{"compound": "monoclinic GaIn6P4As3", "space_group": "No. 8", "system": "neutral As-site vacancy (V_As) (next to 1 Ga and 3 In), relative to the pure elements, supercell of 42 atoms", "method": "HSE06", "remark": "doubtful: it includes the strain energy of another functional's geometry", "defect formation enthalpy ΔHf [eV]": 2.94}
{"compound": "rhombohedral AuCo2Si4", "space_group": "No. 166", "system": "As substituting for Si (As_Si) (10-fold site), 1 out of 16", "method": "r2SCAN-L", "mean density of states in a window of roughly ±0.4 eV centred on EF [states/eV per atom]": 0.385}